{"formula": "gallium monophosphide (GaP)", "case": "pair made of P-site O and Ga-site Si, charge -1, spin 1/2, about C1 symmetry, nucleus: P with 4 Ga at 2.35 to 2.57 Å, 5.22 Å from the atom with the most spin", "xc": "HSE", "remark": "this charge is never the stable one; the isotropic part lacks core polarization", "isotropic component of the phosphorus-31 hyperfine tensor [MHz]": 320, "³¹P anisotropic hyperfine coupling constant b (A∥ = a + 2b) [MHz]": 9.65}